DFT results

amorphous multicomponent oxide with In, Ga and Zn cations in a mole ratio of 1:2:1, hydroxyl's O at interstitial H (charge +1) by LAK with a full core hole on r2SCAN geometries (remark: such values missed their lab check; a learned potential made the glass; some sites include a lasting rearrangement of the glass) -> ΔE_onset at the O K absorption edge (same atom, with defect minus without), mean over the 3 sites with 2 In + 1 Zn coordination 1.99 eV, ΔE_onset at the O K absorption edge (same atom, with defect minus without), mean over the 5 sites with 1 In + 1 Ga coordination 2.08 eV, mean O K-edge threshold shift with respect to the defect-free structure at the same site, 3 sites bonded to 1 In, 1 Ga and 1 Zn 1.95 eV, first-moment (centroid) shift ΔE of the O K-edge absorption versus the same atom in the defect-free host, mean for 32 sites 0.91 eV, defect-induced shift of the O K-edge XAS centroid for the same atom (lowest of 32 sites) 0.36 eV, shift of the intensity-weighted mean energy of the oxygen K-edge absorption from the same atom's defect-free value, maximum over 32 sites 1.62 eV
non-crystalline In-Zn oxide of metal composition In:Zn = 2:1, O atom (neighbours In at 2.21 Å (which has 5 O), In at 2.29 Å (5 O), In at 2.31 Å (5 O), In at 2.39 Å (5 O); 1.84 Å from the defect) at an O vacancy (charge +2; the missing O was bonded to 4 In and 1 Zn; nearest metals In at 2.3 Å, In at 2.3 Å, Zn at 2.4 Å, In at 2.4 Å and In at 2.5 Å) by r2SCAN with a full core hole (remark: such values missed their lab check; a learned potential made the glass) -> O K-edge absorption onset shift relative to the same atom without the defect 0.06 eV, O K-edge XANES centroid shift (same atom, with defect minus without) -0.68 eV
amorphous In-Ga-Zn oxide (In:Ga:Zn = 4:1:1), O atom (of a hydroxyl; neighbours Zn at 2.12 Å (which has 5 O), In at 2.18 Å (5 O), In at 2.34 Å (6 O); H at 0.987 Å; 0.99 Å from the defect) at interstitial H (charge +1; as a hydroxyl; nearest metals In at 2.5 Å, Zn at 2.5 Å, In at 2.6 Å, In at 2.8 Å and In at 3.0 Å) by LAK with a full core hole on r2SCAN geometries (remark: such values missed their lab check; a learned potential made the glass) -> O K-edge absorption onset shift relative to the same atom without the defect 2.25 eV, O K-edge XANES centroid shift (same atom, with defect minus without) 0.67 eV
non-crystalline Ga-Zn oxide of metal composition Ga:Zn = 1:1, O atom (of those within 4 Å) whose 1s level changes most at an O vacancy (charge 0) by r2SCAN with half a core hole (remark: such values missed their lab check; a learned potential made the glass; some sites include a lasting rearrangement of the glass) -> E_onset(defect) − E_onset(defect-free) for the O K edge of the same atom, averaged over 32 sites -0.39 eV, shift in the O K-edge onset energy relative to the same atom in the defect-free structure, lowest value among 32 sites -0.98 eV, O K-edge absorption onset shift relative to the same atom without the defect, maximum over 32 sites 0.96 eV, spread (1 s.d.) of the X-ray absorption onset shift at the oxygen K edge among 32 sites 0.42 eV, ΔE_onset at the O K absorption edge (same atom, with defect minus without), mean over the 10 sites with 2 Ga + 1 Zn coordination -0.59 eV, ΔE_onset at the O K absorption edge (same atom, with defect minus without), mean over the 6 sites with 2 Ga + 2 Zn coordination -0.21 eV
non-crystalline In-Ga oxide of metal composition In:Ga = 1:2, O atom (of a hydroxyl; neighbours Ga at 1.90 Å (which has 4 O), Ga at 1.94 Å (4 O); H at 0.979 Å; 0.98 Å from the defect) at interstitial H (charge +1; as a hydroxyl; nearest metals Ga at 2.4 Å, Ga at 2.4 Å, Ga at 3.0 Å, Ga at 3.1 Å and In at 3.4 Å) by r2SCAN with half a core hole (remark: such values missed their lab check; a learned potential made the glass) -> O K-edge absorption onset shift relative to the same atom without the defect 2.83 eV, O K-edge XANES centroid shift (same atom, with defect minus without) 1.36 eV
underdense amorphous InGaZnO4 of density 4.75 g/cm³, O atom (neighbours Ga at 2.01 Å (which has 4 O), Zn at 2.05 Å (4 O), Zn at 2.06 Å (4 O), In at 2.23 Å (6 O); 2.28 Å from the defect) at an O vacancy (charge +2; the missing O was bonded to 2 Ga and 2 Zn; nearest metals Ga at 1.7 Å, Zn at 2.1 Å, Ga at 2.5 Å, Zn at 2.7 Å and Ga at 3.1 Å) by r2SCAN with half a core hole (remark: such values missed their lab check; a learned potential made the glass; includes a lasting rearrangement of the glass) -> O K-edge absorption onset shift relative to the same atom without the defect 0.45 eV, O K-edge XANES centroid shift (same atom, with defect minus without) -0.48 eV
amorphous multicomponent oxide with In, Ga and Zn cations in a mole ratio of 2:2:1, O atom (of a hydroxyl; neighbours Ga at 1.97 Å (which has 5 O), Ga at 1.99 Å (5 O), Zn at 2.37 Å (5 O); H at 0.990 Å; 0.99 Å from the defect) at interstitial H (charge +1; as a hydroxyl; nearest metals Ga at 2.3 Å, Ga at 2.5 Å, Ga at 2.5 Å, In at 2.6 Å and Zn at 3.0 Å) by r2SCAN with a full core hole (remark: such values missed their lab check; a learned potential made the glass) -> O K-edge absorption onset shift relative to the same atom without the defect 1.94 eV, O K-edge XANES centroid shift (same atom, with defect minus without) 0.84 eV
amorphous multicomponent oxide with In, Ga and Zn cations in a mole ratio of 3:2:1, O atom (neighbours Ga at 1.86 Å (which has 4 O), Zn at 1.92 Å (4 O), In at 2.15 Å (5 O); 2.91 Å from the defect) at an O vacancy (charge 0; the missing O was bonded to 3 In; nearest metals In at 1.7 Å, In at 2.0 Å, In at 2.3 Å, Ga at 3.0 Å and Ga at 3.5 Å) by r2SCAN with a full core hole (remark: such values missed their lab check; a learned potential made the glass) -> O K-edge absorption onset shift relative to the same atom without the defect -0.50 eV, O K-edge XANES centroid shift (same atom, with defect minus without) 0.11 eV
non-crystalline In-Ga oxide of metal composition In:Ga = 1:1, O atom (neighbours Ga at 1.88 Å (which has 4 O), Ga at 1.98 Å (5 O), In at 2.20 Å (5 O), In at 2.61 Å (5 O); 2.25 Å from the defect) at an O vacancy (charge 0; the missing O was bonded to 3 In and 1 Ga; nearest metals In at 1.7 Å, In at 2.0 Å, In at 2.4 Å, Ga at 2.4 Å and Ga at 3.4 Å) by r2SCAN with half a core hole (remark: such values missed their lab check; a learned potential made the glass) -> O K-edge absorption onset shift relative to the same atom without the defect -0.58 eV, O K-edge XANES centroid shift (same atom, with defect minus without) -0.69 eV
amorphous In-Ga-Zn oxide (In:Ga:Zn = 5:1:6), O atom (neighbours Zn at 1.88 Å (which has 3 O), In at 2.06 Å (4 O), In at 2.12 Å (5 O); 2.43 Å from the defect) at an O vacancy (charge +2; the missing O was bonded to 3 In and 1 Ga; nearest metals In at 2.4 Å, In at 2.5 Å, Ga at 2.6 Å, In at 2.8 Å and Zn at 3.4 Å) by LAK with a full core hole on r2SCAN geometries (remark: such values missed their lab check; a learned potential made the glass) -> O K-edge absorption onset shift relative to the same atom without the defect -0.14 eV, O K-edge XANES centroid shift (same atom, with defect minus without) -0.26 eV
amorphous multicomponent oxide with In, Ga and Zn cations in a mole ratio of 1:4:1, O atom (of a hydroxyl; neighbours Zn at 1.90 Å (which has 4 O), Zn at 1.95 Å (4 O), Ga at 2.26 Å (5 O); H at 1.005 Å; 1.01 Å from the defect) at interstitial H (charge +1; as a hydroxyl; nearest metals Ga at 2.3 Å, Zn at 2.4 Å, Zn at 2.4 Å, Ga at 2.7 Å and Ga at 3.0 Å) by LAK with a full core hole on r2SCAN geometries (remark: such values missed their lab check; a learned potential made the glass) -> O K-edge absorption onset shift relative to the same atom without the defect 1.42 eV, O K-edge XANES centroid shift (same atom, with defect minus without) 0.76 eV
amorphous multicomponent oxide with In, Ga and Zn cations in a mole ratio of 2:1:2, O atom (of those within 4 Å) whose 1s level changes most at an O vacancy (charge 0) by LAK with a full core hole on r2SCAN geometries (remark: such values missed their lab check; a learned potential made the glass; some sites may ionize in a larger cell; some sites include a lasting rearrangement of the glass) -> O K-edge absorption onset shift relative to the same atom without the defect, maximum over 27 sites 0.36 eV, spread (1 s.d.) of the X-ray absorption onset shift at the oxygen K edge among 27 sites 0.36 eV, mean O K-edge threshold shift with respect to the defect-free structure at the same site, 5 sites bonded to 2 In, 1 Ga and 1 Zn -0.32 eV, ΔE_onset at the O K absorption edge (same atom, with defect minus without), mean over the 3 sites with 1 In + 2 Ga coordination -0.23 eV
non-crystalline In-Ga oxide of metal composition In:Ga = 2:1, O atom (of a hydroxyl; neighbours In at 2.03 Å (which has 4 O), In at 2.17 Å (6 O); H at 0.969 Å; 0.97 Å from the defect) at interstitial H (charge +1; as a hydroxyl; nearest metals In at 2.4 Å, In at 2.4 Å, In at 3.0 Å, Ga at 3.1 Å and Ga at 3.1 Å) by LAK with a full core hole on r2SCAN geometries (remark: such values missed their lab check; a learned potential made the glass) -> O K-edge absorption onset shift relative to the same atom without the defect 1.51 eV, O K-edge XANES centroid shift (same atom, with defect minus without) 0.85 eV
non-crystalline Ga-Zn oxide of metal composition Ga:Zn = 2:1, O atom (neighbours Ga at 1.81 Å (which has 4 O), Zn at 1.90 Å (4 O), Zn at 1.90 Å (4 O); 3.13 Å from the defect) at an O vacancy (charge +2; the missing O was bonded to 2 Ga and 2 Zn; nearest metals Ga at 2.1 Å, Zn at 2.2 Å, Ga at 2.4 Å, Ga at 3.5 Å and Zn at 3.5 Å) by r2SCAN with a full core hole (remark: such values missed their lab check; a learned potential made the glass; includes a lasting rearrangement of the glass) -> O K-edge absorption onset shift relative to the same atom without the defect -0.63 eV, O K-edge XANES centroid shift (same atom, with defect minus without) 0.23 eV
amorphous multicomponent oxide with In, Ga and Zn cations in a mole ratio of 3:1:2, O atom (neighbours Zn at 2.02 Å (which has 4 O), Zn at 2.02 Å (4 O), In at 2.08 Å (5 O), In at 2.10 Å (5 O); 2.67 Å from the defect) at an O vacancy (charge +2; the missing O was bonded to 4 In; nearest metals In at 2.0 Å, In at 2.3 Å, In at 2.4 Å, In at 2.4 Å and Ga at 3.3 Å) by r2SCAN with half a core hole (remark: such values missed their lab check; a learned potential made the glass; includes a lasting rearrangement of the glass) -> O K-edge absorption onset shift relative to the same atom without the defect -1.53 eV, O K-edge XANES centroid shift (same atom, with defect minus without) 0.06 eV
In2O3 (amorphous), O atom (neighbours In at 2.11 Å (which has 5 O), In at 2.18 Å (5 O), In at 2.27 Å (6 O), In at 2.27 Å (6 O); 2.71 Å from the defect) at an O vacancy (charge 0; the missing O was bonded to 4 In; nearest metals In at 2.0 Å, In at 2.1 Å, In at 2.3 Å, In at 2.8 Å and In at 3.4 Å) by r2SCAN with a full core hole (remark: such values missed their lab check; a learned potential made the glass; the structure isn't a minimum in HSE06; it may ionize in a larger cell) -> O K-edge absorption onset shift relative to the same atom without the defect -0.65 eV, O K-edge XANES centroid shift (same atom, with defect minus without) -0.30 eV